Calculated properties

| formula | space group | theory | result | experiment |
|---|---|---|---|---|
| Mn₄P₂Se | R3m, #160 | r²SCAN+rVV10 | highest magnetic moment on any atom 4.12 Bohr magnetons; μ_0M_s 0.00 T; abs((N_↑ − N_↓)/(N_↑ + N_↓)) at E_F 75 %; min(E_non-FM) − E_FM -230 meV per magnetic atom | - |
| TlTe | I4/mcm | r2SCAN | formation energy -0.3 eV/atom | - |
| Sb₄Te₃ | R3̄m, #166 | r²SCAN+rVV10 | density ρ 6.41 g/cm^3; decomposition energy ΔE_d (compound minus competing phases) 6 meV/atom; cohesive energy E_c 2.76 eV/atom; N(E_F) 0.03 per eV per atom | - |
| SrCaSi₄ | I4̄m2, #119 | r2SCAN | density ρ 3.07 g/cm^3; decomposition energy ΔE_d (compound minus competing phases) 24 meV/atom; cohesive energy E_c 4.16 eV/atom; N(E_F) 0.27 per eV per atom | SrCaSi4 (P-3m1): density = 2.93 g/cm³ (directly measured density) |
| Na₂S | Pnma, #62 | HSE06 | calculated bandgap 3.3 eV | - |
| Pa3USb5 | P63/mcm | r²SCAN+rVV10 | highest magnetic moment on any atom 2.61 Bohr magnetons; μ_0M_s 0.36 T; abs((N_↑ − N_↓)/(N_↑ + N_↓)) at E_F 90 %; min(E_non-FM) − E_FM 19 meV per magnetic atom | - |
| Cs₃Bi | Fm3̄m, #225 | PBE | average volume per atom 54 A^3/atom | - |
| LaLu₂BiO₆ | Pmc2₁, #26 | r2SCAN | density ρ 9.06 g/cm^3; cohesive energy E_c 6.36 eV/atom | - |